First-principles data

Within r2SCAN, an O atom (bonded to 1 In and 2 Ga; 3.48 Å from the defect) at an O vacancy holding two H (charge 0; as two H on metals; the missing O was bonded to 3 Ga; nearest metals Ga at 2.0 Å, Ga at 2.0 Å, Ga at 2.5 Å, Ga at 3.2 Å and Ga at 3.6 Å) in amorphous indium gallium oxide with an atomic In:Ga ratio of 1:5 (remark: not checked against measurements; a learned potential made the glass; with the core hole its sign may differ) is found to have an initial-state oxygen 1s core-electron binding energy minus its mean value in the film without defects of -0.12 eV and an initial-state ΔBE(O 1s) vs. the same atom without the defect of 0.00 eV.
An O atom (neighbours Zn at 1.94 Å (which has 4 O), Zn at 2.02 Å (4 O), Zn at 2.05 Å (4 O), In at 2.14 Å (6 O)) in amorphous multicomponent oxide with In, Ga and Zn cations in a mole ratio of 1:1:2 (quenched structure 4, no defects) was studied in r2SCAN (remark: not checked against measurements; a learned potential made the glass), where its initial-state oxygen 1s core-electron binding energy minus its mean value in the film without defects equals -0.12 eV.
Within r2SCAN, an O atom (bonded to 2 In, 1 Ga and 1 Zn; 3.10 Å from the defect) at interstitial H (charge +1; as a hydroxyl; nearest metals Zn at 2.2 Å, Zn at 2.4 Å, In at 2.5 Å, Ga at 2.7 Å and Ga at 2.8 Å) in amorphous InGaZnO₄ (remark: not checked against measurements; a learned potential made the glass; without the cell's charged background, about 0.2 eV higher per unit of positive charge; with the core hole its sign may differ) is found to have an initial-state oxygen 1s core-electron binding energy minus its mean value in the film without defects of 0.25 eV and an initial-state ΔBE(O 1s) vs. the same atom without the defect of -0.19 eV.
Within r2SCAN, an O atom (bonded to 2 Ga and 2 Zn; to 2 Ga and 1 Zn without the defect; 2.66 Å from the defect) at an O vacancy holding two H (charge 0; as two H on metals; the missing O was bonded to 2 Ga and 1 Zn; nearest metals Ga at 1.8 Å, Zn at 2.0 Å, Zn at 2.5 Å, Zn at 2.6 Å and Zn at 3.5 Å) in amorphous Ga-Zn oxide (Ga:Zn = 1:2) (remark: not checked against measurements; a learned potential made the glass; includes a lasting rearrangement of the glass; with the core hole its sign may differ) is found to have an initial-state oxygen 1s core-electron binding energy minus its mean value in the film without defects of 0.12 eV and an initial-state ΔBE(O 1s) vs. the same atom without the defect of -0.27 eV.
Within r2SCAN, an O atom (bonded to 3 In and 2 Zn; 3.85 Å from the defect) at interstitial H (charge +1; as a hydroxyl; nearest metals Zn at 2.3 Å, In at 2.6 Å, In at 2.7 Å, In at 2.8 Å and In at 2.8 Å) in amorphous indium zinc oxide with an atomic In:Zn ratio of 2:1 (remark: not checked against measurements; a learned potential made the glass; without the cell's charged background, about 0.2 eV higher per unit of positive charge; with the core hole its sign may differ) is found to have an initial-state oxygen 1s core-electron binding energy minus its mean value in the film without defects of -0.19 eV and an initial-state ΔBE(O 1s) vs. the same atom without the defect of 0.06 eV.
An O atom (bonded to 1 Ga and 3 Zn; 2.84 Å from the defect) at an O vacancy (charge 0; the missing O was bonded to 1 In and 3 Zn; nearest metals Zn at 1.5 Å, Zn at 1.7 Å, Zn at 1.8 Å, In at 2.3 Å and Zn at 3.3 Å) in amorphous multicomponent oxide with In, Ga and Zn cations in a mole ratio of 1:1:4 was studied in r2SCAN (remark: not checked against measurements; a learned potential made the glass; with the core hole its sign may differ), where its initial-state oxygen 1s core-electron binding energy minus its mean value in the film without defects equals -0.19 eV and its initial-state ΔBE(O 1s) vs. the same atom without the defect equals 0.19 eV.
An O atom (bonded to 4 In; 2.91 Å from the defect) at an O vacancy holding one H (charge +1; as H on metal; the missing O was bonded to 3 In; nearest metals In at 2.1 Å, In at 2.1 Å, In at 2.1 Å, Ga at 3.5 Å and In at 3.8 Å) in amorphous multicomponent oxide with In, Ga and Zn cations in a mole ratio of 3:1:1 was studied in r2SCAN (remark: not checked against measurements; a learned potential made the glass; without the cell's charged background, about 0.2 eV higher per unit of positive charge; with the core hole its sign may differ), where its initial-state oxygen 1s core-electron binding energy minus its mean value in the film without defects equals 0.43 eV and its initial-state ΔBE(O 1s) vs. the same atom without the defect equals 0.16 eV.
Within r2SCAN, an O atom (bonded to 1 Ga and 3 Zn; 3.81 Å from the defect) at an O vacancy holding one H (charge +1; as H on metal; the missing O was bonded to 1 Ga and 2 Zn; nearest metals Ga at 1.9 Å, Zn at 2.0 Å, Zn at 2.6 Å, Zn at 2.8 Å and Zn at 2.9 Å) in amorphous Ga-Zn oxide (Ga:Zn = 1:5) (remark: not checked against measurements; a learned potential made the glass; includes a lasting rearrangement of the glass; without the cell's charged background, about 0.2 eV higher per unit of positive charge; with the core hole its sign may differ) is found to have an initial-state oxygen 1s core-electron binding energy minus its mean value in the film without defects of 0.39 eV and an initial-state ΔBE(O 1s) vs. the same atom without the defect of 0.00 eV.
An O atom (bonded to 1 In, 2 Ga and 1 Zn; 2.62 Å from the defect) at an O vacancy holding two H (charge 0; as two H on metals; the missing O was bonded to 1 In, 2 Ga and 1 Zn; nearest metals Ga at 1.8 Å, Ga at 2.1 Å, In at 2.1 Å, Zn at 2.6 Å and Zn at 3.6 Å) in amorphous multicomponent oxide with In, Ga and Zn cations in a mole ratio of 1:2:1 was studied in r2SCAN (remark: not checked against measurements; a learned potential made the glass; with the core hole its sign may differ), where its initial-state oxygen 1s core-electron binding energy minus its mean value in the film without defects equals 0.28 eV and its initial-state ΔBE(O 1s) vs. the same atom without the defect equals -0.15 eV.
An O atom (bonded to 1 In, 1 Ga and 2 Zn; 2.99 Å from the defect) at interstitial H (charge -1; as H on metal; nearest metals Zn at 1.6 Å, Zn at 1.9 Å, Zn at 2.8 Å, Zn at 3.0 Å and In at 3.1 Å) in amorphous In-Ga-Zn oxide (In:Ga:Zn = 2:1:3) was studied in r2SCAN (remark: not checked against measurements; a learned potential made the glass; the structure isn't a minimum in HSE06; usually not the lowest form at this charge; without the cell's charged background, about 0.2 eV higher per unit of positive charge; with the core hole its sign may differ), where its initial-state oxygen 1s core-electron binding energy minus its mean value in the film without defects equals 0.64 eV and its initial-state ΔBE(O 1s) vs. the same atom without the defect equals 0.16 eV.
An O atom (bonded to 1 In, 1 Ga and 1 Zn; 3.15 Å from the defect) at interstitial H (charge -1; as a hydroxyl; nearest metals Zn at 2.3 Å, Ga at 2.3 Å, Zn at 2.6 Å, Zn at 2.7 Å and In at 2.7 Å) in amorphous multicomponent oxide with In, Ga and Zn cations in a mole ratio of 4:2:3 was studied in r2SCAN (remark: not checked against measurements; a learned potential made the glass; metals trap two of the electrons, and in HSE06 such forms are almost never as stable as charge +1; without the cell's charged background, about 0.2 eV higher per unit of positive charge; with the core hole its sign may differ), where its initial-state oxygen 1s core-electron binding energy minus its mean value in the film without defects equals 0.12 eV and its initial-state ΔBE(O 1s) vs. the same atom without the defect equals -0.02 eV.
Within r2SCAN, an O atom (bonded to 3 In and 2 Zn; to 2 In and 2 Zn without the defect; 2.74 Å from the defect) at an O vacancy holding one H (charge +1; as H on metal; the missing O was bonded to 1 In and 3 Zn; nearest metals Zn at 1.7 Å, In at 2.1 Å, Zn at 2.2 Å, Zn at 2.5 Å and Zn at 3.1 Å) in amorphous In-Zn oxide (In:Zn = 1:3) (remark: not checked against measurements; a learned potential made the glass; without the cell's charged background, about 0.2 eV higher per unit of positive charge; with the core hole its sign may differ) is found to have an initial-state oxygen 1s core-electron binding energy minus its mean value in the film without defects of 0.19 eV and an initial-state ΔBE(O 1s) vs. the same atom without the defect of 0.30 eV.
Within r2SCAN, an O atom (bonded to 4 In; 3.84 Å from the defect) at interstitial H (charge -1; as H on metal; nearest metals In at 1.7 Å, Zn at 2.8 Å, In at 3.1 Å, Ga at 3.2 Å and Ga at 3.2 Å) in amorphous multicomponent oxide with In, Ga and Zn cations in a mole ratio of 3:2:1 (remark: not checked against measurements; a learned potential made the glass; usually not the lowest form at this charge; without the cell's charged background, about 0.2 eV higher per unit of positive charge; with the core hole its sign may differ) is found to have an initial-state oxygen 1s core-electron binding energy minus its mean value in the film without defects of -0.56 eV and an initial-state ΔBE(O 1s) vs. the same atom without the defect of -0.10 eV.
An O atom (bonded to 3 In; 2.87 Å from the defect) at interstitial H (charge +1; as a hydroxyl; nearest metals In at 2.7 Å, In at 2.7 Å, In at 2.8 Å, In at 2.8 Å and In at 2.9 Å) in amorphous In-Ga-Zn oxide (In:Ga:Zn = 10:1:1) was studied in r2SCAN (remark: not checked against measurements; a learned potential made the glass; without the cell's charged background, about 0.2 eV higher per unit of positive charge; with the core hole its sign may differ), where its initial-state oxygen 1s core-electron binding energy minus its mean value in the film without defects equals 0.21 eV and its initial-state ΔBE(O 1s) vs. the same atom without the defect equals 0.13 eV.
An O atom (of a hydroxyl; neighbours In at 2.13 Å (which has 6 O), Ga at 2.20 Å (5 O), In at 2.25 Å (5 O); H at 0.972 Å; 0.97 Å from the defect) at interstitial H (charge +1; as a hydroxyl; nearest metals In at 2.8 Å, Ga at 2.9 Å, In at 2.9 Å, In at 3.1 Å and In at 3.1 Å) in amorphous indium gallium oxide with an atomic In:Ga ratio of 3:1 was studied in r2SCAN (remark: not checked against measurements; a learned potential made the glass; includes a lasting rearrangement of the glass; without the cell's charged background, about 0.2 eV higher per unit of positive charge; with the core hole its sign may differ), where its initial-state oxygen 1s core-electron binding energy minus its mean value in the film without defects equals 0.81 eV and its initial-state ΔBE(O 1s) vs. the same atom without the defect equals 0.60 eV.
Within r2SCAN, an O atom (neighbours Zn at 1.96 Å (which has 4 O), In at 2.05 Å (5 O), Zn at 2.09 Å (5 O), Zn at 2.27 Å (4 O); 2.55 Å from the defect) at interstitial H (charge -1; as H on metal; nearest metals Zn at 1.6 Å, Zn at 1.7 Å, Ga at 2.3 Å, Zn at 2.8 Å and In at 3.1 Å) in amorphous In-Ga-Zn oxide (In:Ga:Zn = 1:3:6) (remark: not checked against measurements; a learned potential made the glass; usually not the lowest form at this charge; without the cell's charged background, about 0.2 eV higher per unit of positive charge; with the core hole its sign may differ) is found to have an initial-state oxygen 1s core-electron binding energy minus its mean value in the film without defects of 0.02 eV and an initial-state ΔBE(O 1s) vs. the same atom without the defect of -0.45 eV.